CaHfIr2Nb (space group I-4m2); r²SCAN; Re(ε) at 633 nm 2.1; imaginary relative permittivity (2nk) at 633 nm 12
SrYPt2 (space group P4/mmm); r²SCAN; Re(ε) at 633 nm -2.5; imaginary relative permittivity (2nk) at 633 nm 15